{"compound": "Y2Pt4AgGa3", "space_group": "P-4m2", "method": "r²SCAN", "plasma frequency ωp [eV]": 4.20, "rms electron group velocity at EF [×10⁵ m/s]": 5.46, "electrical resistivity times electron MFP [×10⁻¹⁶ Ω m²]": 16.1, "smallest principal plasma frequency [eV]": 3.92, "ωp,max [eV]": 4.34, "electrical resistivity times electron mean free path (ρ·λ) for transport along the best axis [×10⁻¹⁶ Ω m²]": 14.6}
{"compound": "Ni3Ir", "space_group": "Pmm2, #25", "method": "r²SCAN", "plasma frequency ωp [eV]": 5.32, "rms electron group velocity at EF [×10⁵ m/s]": 2.92, "electrical resistivity times electron MFP [×10⁻¹⁶ Ω m²]": 6.55, "smallest principal plasma frequency [eV]": 4.55, "ωp,max [eV]": 6.21, "electrical resistivity times electron mean free path (ρ·λ) for transport along the best axis [×10⁻¹⁶ Ω m²]": 5.11}
{"compound": "YScP", "space_group": "I4/mmm, #139", "method": "r²SCAN", "plasma frequency ωp [eV]": 2.98, "rms electron group velocity at EF [×10⁵ m/s]": 2.63, "electrical resistivity times electron MFP [×10⁻¹⁶ Ω m²]": 16.6, "smallest principal plasma frequency [eV]": 2.40, "ωp,max [eV]": 3.24, "electrical resistivity times electron mean free path (ρ·λ) for transport along the best axis [×10⁻¹⁶ Ω m²]": 14.7}
{"compound": "Y3VCo8", "space_group": "R3m, #160", "method": "r²SCAN", "plasma frequency ωp [eV]": 2.17, "rms electron group velocity at EF [×10⁵ m/s]": 1.78, "electrical resistivity times electron MFP [×10⁻¹⁶ Ω m²]": 21.6, "smallest principal plasma frequency [eV]": 2.10, "ωp,max [eV]": 2.20, "electrical resistivity times electron mean free path (ρ·λ) for transport along the best axis [×10⁻¹⁶ Ω m²]": 21.3}
{"compound": "Ba2Pd6ZnIn", "space_group": "R-3", "method": "r²SCAN", "plasma frequency ωp [eV]": 2.88, "rms electron group velocity at EF [×10⁵ m/s]": 4.09, "electrical resistivity times electron MFP [×10⁻¹⁶ Ω m²]": 26.2, "smallest principal plasma frequency [eV]": 2.13, "ωp,max [eV]": 3.19, "electrical resistivity times electron mean free path (ρ·λ) for transport along the best axis [×10⁻¹⁶ Ω m²]": 22.0}
{"compound": "CaNi4Ge", "space_group": "Cmmm, #65", "method": "r²SCAN", "plasma frequency ωp [eV]": 3.69, "rms electron group velocity at EF [×10⁵ m/s]": 3.56, "electrical resistivity times electron MFP [×10⁻¹⁶ Ω m²]": 14.7, "smallest principal plasma frequency [eV]": 3.14, "ωp,max [eV]": 4.08, "electrical resistivity times electron mean free path (ρ·λ) for transport along the best axis [×10⁻¹⁶ Ω m²]": 13.1}
{"compound": "ScHfAl2", "space_group": "Cmmm, #65", "method": "r²SCAN", "plasma frequency ωp [eV]": 4.13, "rms electron group velocity at EF [×10⁵ m/s]": 4.56, "electrical resistivity times electron MFP [×10⁻¹⁶ Ω m²]": 14.1, "smallest principal plasma frequency [eV]": 4.03, "ωp,max [eV]": 4.23, "electrical resistivity times electron mean free path (ρ·λ) for transport along the best axis [×10⁻¹⁶ Ω m²]": 13.0}
{"compound": "CaCuIn2", "space_group": "Cmcm, #63", "method": "r²SCAN", "plasma frequency ωp [eV]": 4.50, "rms electron group velocity at EF [×10⁵ m/s]": 7.70, "electrical resistivity times electron MFP [×10⁻¹⁶ Ω m²]": 19.9, "smallest principal plasma frequency [eV]": 4.07, "ωp,max [eV]": 5.05, "electrical resistivity times electron mean free path (ρ·λ) for transport along the best axis [×10⁻¹⁶ Ω m²]": 16.3}
{"compound": "Eu2Pt3CuSi4", "space_group": "P-4m2, #115", "method": "r²SCAN", "plasma frequency ωp [eV]": 3.06, "rms electron group velocity at EF [×10⁵ m/s]": 3.31, "electrical resistivity times electron MFP [×10⁻¹⁶ Ω m²]": 18.8, "smallest principal plasma frequency [eV]": 2.14, "ωp,max [eV]": 3.43, "electrical resistivity times electron mean free path (ρ·λ) for transport along the best axis [×10⁻¹⁶ Ω m²]": 15.7}
{"compound": "V12Ga3Al", "space_group": "Pmmm, #47", "method": "r²SCAN", "plasma frequency ωp [eV]": 1.59, "rms electron group velocity at EF [×10⁵ m/s]": 1.45, "electrical resistivity times electron MFP [×10⁻¹⁶ Ω m²]": 31.3, "smallest principal plasma frequency [eV]": 1.45, "ωp,max [eV]": 1.81, "electrical resistivity times electron mean free path (ρ·λ) for transport along the best axis [×10⁻¹⁶ Ω m²]": 24.7}
{"compound": "Pd5P2", "space_group": "C2/c, #15", "method": "r²SCAN", "plasma frequency ωp [eV]": 2.75, "rms electron group velocity at EF [×10⁵ m/s]": 3.90, "electrical resistivity times electron MFP [×10⁻¹⁶ Ω m²]": 27.0, "smallest principal plasma frequency [eV]": 2.46, "ωp,max [eV]": 2.89, "electrical resistivity times electron mean free path (ρ·λ) for transport along the best axis [×10⁻¹⁶ Ω m²]": 24.6}
{"compound": "La4Sn2O", "space_group": "I4/mmm, #139", "method": "r²SCAN", "plasma frequency ωp [eV]": 2.14, "rms electron group velocity at EF [×10⁵ m/s]": 3.49, "electrical resistivity times electron MFP [×10⁻¹⁶ Ω m²]": 39.3, "smallest principal plasma frequency [eV]": 1.95, "ωp,max [eV]": 2.23, "electrical resistivity times electron mean free path (ρ·λ) for transport along the best axis [×10⁻¹⁶ Ω m²]": 38.0}